DFT results

Calculations on N_Si in free-standing monolayer MoSi2N4 with r2SCAN+rVV10 (remark: the carrier is lower when delocalised; such values missed their lab check) yield a (+/0) donor level above the valence band of -0.81 eV, a (+/0) donor level below the conduction band of 2.72 eV and an ε(+1/0) vs. vacuum of -6.28 eV.

With r2SCAN with semicore states, we obtain for an In atom (bonded to 6 O at 2.11 to 2.50 Å) in amorphous In-Zn oxide (In:Zn = 5:1) (defect-free, quenched sample 2) (remark: such values missed their lab check, which had only other elements; a learned potential made the glass; the sign means little, as η is near 1) a ¹¹⁵In C_Q of 298 MHz.

Calculations on a metal with a share of the trapped electrons at an O vacancy holding one H (charge -1; with two electrons trapped on metals) in amorphous In-Ga-Zn oxide (In:Ga:Zn = 2:1:2) with DFT (r2SCAN) (remark: such values missed their lab check, which had only other elements; a learned potential made the glass; some sites may ionize in a larger cell; some sites aren't minima in HSE06; some sites include a lasting rearrangement of the glass; most sites are probably less stable than at charge +1) yield an average absolute ¹¹⁵In quadrupole coupling constant C_Q over 10 sites occupied by In of 250 MHz, a ¹¹⁵In nuclear quadrupole coupling constant C_Q (absolute value, minimum over 10 indium sites) of 161 MHz, a ¹¹⁵In C_Q magnitude (max. of 10 In sites) of 395 MHz and a ¹¹⁵In C_Q magnitude std. dev. (1σ, 10 In sites) of 75 MHz.

Calculations on the elementary step SiF3* → SiF2* + F* on the Si-terminated (011) surface of IrSi (axes b < a < c) with rev-vdW-DF2 (remark: not checked against measurements) yield an energy of reaction with all species adsorbed separately of -0.47 eV.